Calculated properties

At the TASK level, interstitial H near the interface of amorphous Al2O3 on amorphous Si3N4 (2.4 Å into the amorphous Si3N4 from interface 2, bonded to 1 N at charge +1, bonded to 1 Si at charge -1) (remark: one site in one model; shallow levels aren't counted; its depth differs with its charge) shows a most stable defect charge state with the Fermi energy at the amorphous Si₃N₄ valence-band edge of 1 e and an equilibrium charge state at E_F = E_C in a-Si₃N₄ of -1 e.

According to TASK, substitutional Sb on the Si site near the Si₃N₄ surface covered with SiO₂ (1.3 Å into the amorphous SiO2 from interface 2, at a site bonded to 1 N + 3 O) (remark: one site in one model; shallow levels aren't counted) has a most stable defect charge state with the Fermi energy at the amorphous Si₃N₄ valence-band edge of 0.00 e and an equilibrium charge state at E_F = E_C in a-Si₃N₄ of -1 e.